- gas-phase electron-impact dissociative ionization C2F3Br + e⁻ → F⁺ + CF2CBr + 2e⁻, parent molecule: bromotrifluoroethylene: CCSD(T)//ωB97X-D3(BJ) thermodynamic energy threshold E_thr at 0 K 22.30 eV
- H-passivated Ge(110), reaction SiH3(g) + H* → SiH4(g) (abstraction by a radical) at a surface Ge atom, 1.36 nm² slab cell: RPBE//r2SCAN+rVV10 (remark: r2SCAN+rVV10 missed its lab check on barriers; no saddle was found; the barrier from the intact adsorbed state is unknown) max(Ej − Ei) over all states i and later states j of the reaction path, including the desorbed state 0.00 eV
- low-density amorphous InGaZnO4 (4.75 g/cm³), In atom (bonded to 5 O; 3.33 Å from the defect) at interstitial H (charge -1; as a hydroxyl; nearest metals Ga at 2.5 Å, Zn at 2.5 Å, Ga at 2.9 Å, Zn at 2.9 Å and Zn at 3.2 Å): r2SCAN meta-GGA (remark: such values missed their lab check, which had only other elements; a learned potential made the glass; metals trap two of the electrons, and in HSE06 such forms are almost never as stable as charge +1; includes a lasting rearrangement of the glass) ¹¹⁵In quadrupolar coupling constant C_Q 366 MHz, ηQ 0.30
- nickel monosilicide (NiSi) in Pnma, Cu_i migration, lattice constants ordered as b < a < c: r2SCAN meta-GGA Bader charge of Cu in the lowest-energy configuration -0.07 e, magnetic moment of the copper atom in the minimum-energy configuration 0.0 Bohr magnetons, ΔV_rel (ground state) 15.6 Å^3, shortest Cu-Si distance in the lowest-energy state 2.33 angstrom, shortest Cu-Ni distance in the lowest-energy state 2.46 angstrom
- gaseous Si(NHSiMe3), name: (trimethylsilylamido)silicon: r2SCAN-D4//ωB97X-D3(BJ) (remark: not checked against measurements; a ground state's spin is unsure) adiabatic electron affinity Eea 0.47 eV, first VDE of the corresponding monoanion 0.64 eV
- OH-terminated m-HfO2(-111) (terminal OH: 2.3 nm⁻², bridging OH: 2.3 nm⁻²), F atom (bonded to Hf of the surface) of intact adsorbed ClF3, adsorbed at a surface density of 0.76 × 10¹⁴ per cm²: r2SCAN+rVV10 (remark: partly dissociated, with a bond stretched by over 18%; at best metastable, as a reacted form is lower) F(adsorbate)-Hf(surface) bond distance 2.09 angstrom, height above the topmost non-hydrogen atom of the adsorbate-free surface 0.4 angstrom
- amorphous Ta2O5 with 4.7 OH per nm², reaction O-H* + Ru(tmm)(CO)3 → O-Ru(CO)3(tmm·H)* (Ru(tmm)(CO)3 = tricarbonyl(trimethylenemethane)ruthenium) at a full inhibitor layer of acetylacetone (enol) (bound by Hacac + OH* → C5H7O2* + H2O; 3.1 per nm²), 1.27 nm² cell, gas at 10 Pa: transition-state theory on optB88-vdW//r2SCAN+rVV10 (remark: not checked against measurements; one patch of a glass that a learned potential made; the product can fall back, so it assumes a further step that takes 1 s; the slab has a lower form; with estimated vibrations) log₁₀ of the net reaction rate per surface site (s⁻¹) at 150 °C, side reactions ignored -13.6, log₁₀ of the net reaction rate per surface site (s⁻¹) at 250 °C, side reactions ignored -13.7, log₁₀ of the net reaction rate per surface site (s⁻¹) at 350 °C, side reactions ignored -13.8
- the reaction MoO* → Mo* + O* on Mo(110) precovered with 7.1 C per nm², 1.12 nm² cell: optB88-vdW//rev-vdW-DF2 (remark: the same calculation in rev-vdW-DF2 missed its lab check on clean surfaces' barriers; the surface itself rearranges; the layer rearranges into a lower form than its reference; the layer has a lower arrangement that the search missed; the layer rearranges into a higher form than its reference, and a lower one may exist; the search may have missed a lower arrangement of the layer; may include a further rebuilding of the surface; only an estimate, as no saddle converged) Ea,rev (from separately adsorbed products) 0.96 eV
- one Cs adatom on unsupported graphene with a tri-vacancy, landing site, 69 atoms in the sheet supercell: r2SCAN+rVV10 work function on the side with the atom 3.01 eV
- amorphous phase of In-Ga-Zn-O with 2:1:2 cation stoichiometry, O atom (neighbours Ga at 1.91 Å (which has 5 O), Zn at 1.94 Å (4 O), In at 2.07 Å (6 O)), pristine, quenched model 1: r2SCAN ΔSCF (remark: not checked against measurements; a learned potential made the glass) O 1s core-level shift (CLS) from the mean O binding energy in the pristine film -0.21 eV
- V_O near the a-HfO2/a-In3GaZn2O8 interface, d = 2.9 Å from interface 1 into a-In3GaZn2O8, first shell 2 Ga / 2 In: HSE06 hybrid DFT (remark: one site in one model; one charge is only metastable; the glass itself may hold the carrier; a charge may be bound only by the small cell; this method missed its lab check; includes rebonding) unrelaxed trap level (0 → +1, initial-state geometry) above the valence band top of amorphous In3GaZn2O8 1.22 eV, structural relaxation energy after vertical charging, q = 0 to q = +1 1.11 eV, mass-weighted distortion ΔQ (+1/0) 5.7 amu^½ Å
- amorphous Ga2O3, Ga atom (neighbours O at 1.89, 1.96, 2.04 and 2.07 Å; H at 1.52 Å; nearest metal Ga at 2.86 Å; 1.52 Å from the defect) at interstitial H (charge -1; as H on metal; nearest metals Ga at 1.5 Å, Ga at 2.9 Å, Ga at 2.9 Å, Ga at 3.0 Å and Ga at 3.3 Å): r2SCAN meta-GGA (remark: such values missed their lab check; a learned potential made the glass; usually not the lowest form at this charge) nuclear quadrupole coupling constant C_Q of ⁷¹Ga -45.6 MHz, ηQ 0.43
- the aqueous cleavage of the B-O bond of B(OH)2-OSi(OH)3 (a cluster model of borosilicate glass) by water (helped by NH3), 3 further explicit waters, etchant at 1 mol/L, associative path: r2SCAN-D4/SMD//B3LYP-D4 (remark: this method missed its lab check) overall free-energy barrier ΔG‡ (25 °C, largest climb from the reactants or any earlier minimum) 33.9 kJ mol⁻¹, common logarithm of the transition-state theory (TST) rate per bond per second in 1 molar etchant at 25 °C 6.9
- the gas-phase dissociative ionization e⁻ + isoprene → CH2CHC(CH2)2⁺ (rearranged) + H + 2 e⁻, parent molecule: 2-methyl-1,3-butadiene: CCSD(T)//ωB97X-D3(BJ) thermodynamic energy threshold E_thr at 0 K 11.94 eV
- calcium–germanium neutral-atom pair in isolation, in the lowest electronic state located: scalar-relativistic r2SCAN gap from the lowest to the next electron configuration found with the atoms 0.2 Å apart 0.93 eV, gap from the lowest to the next electron configuration found with the atoms 0.25 Å apart 0.26 eV, gap from the lowest to the next electron configuration found with the atoms 0.3 Å apart 0.92 eV, gap from the lowest to the next electron configuration found with the atoms 0.35 Å apart 0.91 eV, gap from the lowest to the next electron configuration found with the atoms 0.4 Å apart 0.95 eV, gap from the lowest to the next electron configuration found with the atoms 0.45 Å apart 0.31 eV
- dinickel silicide (Ni2Si) in Pnma, point defect Co_Si: GGA-PBEsol (remark: not checked against measurements) formation energy relative to the most stable Co site in the extreme Ni-rich limit, where a native defect has zero formation energy 0.49 eV, formation energy relative to the most stable Co site in the extreme Si-rich limit, where a native defect has zero formation energy 3.75 eV, relative formation energy of Co (most stable site = 0) at chemical potentials midway between the two limits 2.12 eV
- amorphous phase of In-Ga-Zn-O with 1:3:2 cation stoichiometry, O atom (neighbours Ga at 1.80 Å (which has 4 O), Ga at 1.82 Å (3 O), In at 2.16 Å (6 O); 2.61 Å from the defect) at an O vacancy holding one H (charge +1; as H on metal; the missing O was bonded to 1 In and 2 Ga; nearest metals Ga at 1.9 Å, Ga at 1.9 Å, In at 2.7 Å, Zn at 3.4 Å and In at 3.5 Å): LAK ΔSCF on r2SCAN geometries (remark: not checked against measurements; a learned potential made the glass; without the cell's charged background, about 0.2 eV higher per unit of positive charge) O 1s core-level shift (CLS) from the mean O binding energy in the pristine film 0.31 eV
- atomic F adsorbed on Si-terminated tetragonal MoSi2(112) precovered with 14.5 F per nm², 1.24 nm² cell: rev-vdW-DF2 (remark: the surface itself rearranges; the layer has a lower arrangement that the search missed; may include a further rebuilding of the surface) minimum bond length from adsorbed-species fluorine to surface silicon 1.80 angstrom
- I transfer to the surface, SiI3OC(CH3)(CHC(CH3)(O))* → SiI2OC(CH3)(CHC(CH3)(O))* + I*, on Si-terminated NiSi2(111): RPBE//rev-vdW-DF2 (remark: not checked against measurements; a lower, chelated state may have been missed) ΔE_rxn (species adsorbed separately) -0.93 eV
- SrCu in P63/mmc, r²SCAN geometry: PBEsol + Boltzmann transport with a constant relaxation time (remark: the same calculation in r2SCAN missed its lab check on Hall coefficients for a constant mean free path; without dispersion, so weakly bound layers or chains may lie too far apart) initial slope dρ_H/dB of the ordinary Hall resistivity for B ∥ a at 295 K (negative if electron-like) -3.28 ×10⁻¹⁰ m³/C, low-field ordinary RH (295 K, H ∥ c) 1.91 ×10⁻¹⁰ m³/C, directional mean of the ordinary Hall coefficient for ωcτ ≪ 1 at 295 K (RH < 0 for electrons) -1.55 ×10⁻¹⁰ m³/C
- pristine W(110), reaction pyridine → C5H4N* + H* (by C-H scission), 1.13 nm² periodic slab, gas held at 10 Pa: transition-state theory on r2SCAN+rVV10 (remark: this method missed its lab check on sticking probabilities) activation energy of the reaction from the adsorbed state, from the local Arrhenius slope at 250 °C 0.67 eV, log10 of the first-order pre-exponential factor for reaction of the adsorbed species in s⁻¹ at 250 °C 13.5, log10 k_fwd (k_fwd in s⁻¹, adsorbed reactant) at 250 °C 7.0, log10 kr (reverse reaction, kr in s⁻¹) at 250 °C 3.5, log10 γ (γ = reaction probability per collision) at 250 °C 0.0
- HfO2/SiO2 (Al-doped) on Si(001), Si dangling bond (backed by three Si) (charge +1; 1.0 Å into the Si from the Si/SiO2 interface at the channel's upper face; nearest its centre are Si at 0.0 Å, Si at 2.3 Å and Si at 2.3 Å) in a stack: PBEsol on HSE06 geometries (remark: atoms' shifts narrowly missed their lab check; one small model of the interface) defect-induced Si 2p BE shift in the initial-state approximation (one atom, 0.0 Å from the defect center) 1.25 eV, initial-state contribution to the defect-induced Si 2p binding-energy shift ΔEB of an individual atom 2.3 Å from the defect center (algebraically lower of 2 distinct shifts at that distance) 0.47 eV, initial-state Si 2p BE shift due to the defect for the atom with the higher of 2 distinct values 2.3 Å from its center 0.57 eV, defect-induced Si 2p BE shift in the initial-state approximation (one atom, 2.4 Å from the defect center) 0.41 eV, defect-induced Si 2p BE shift in the initial-state approximation (one atom, 3.0 Å from the defect center) 0.58 eV, defect-induced Si 2p BE shift in the initial-state approximation (one atom, 3.2 Å from the defect center) 0.34 eV
- tungsten disilicide (WSi2) in I4/mmm, (100) cleavage, C11b crystal, both fracture surfaces (W+Si)-terminated, layer spacing 1.61 Å at the cleavage plane: r2SCAN meta-GGA traction at a rigid opening displacement of 1.4 Å 20.0 GPa, traction at a rigid opening displacement of 1.9 Å 10.8 GPa, traction at a rigid opening displacement of 2.6 Å 3.70 GPa, traction at a rigid opening displacement of 3.6 Å 0.98 GPa
- SnO2 (P42/mnm) at a substitutional W doping level of 5.7×10²⁰/cm³ (2.08% of Sn positions), periodic charge-neutral doping, pristine r2SCAN lattice constants, SOC not included: LAK on r2SCAN geometries (remark: not checked against measurements) band velocity at the Fermi surface normalized to the undoped band's (corrected for the dopant array's band folding) 0.98, fraction of spectral weight remaining in the unfolded band at the Fermi surface (FS) 98 %, projection of the band onto W atoms at the Fermi surface 0.3 %, band weight on replaced host atom (undoped, at FS) 1.2 %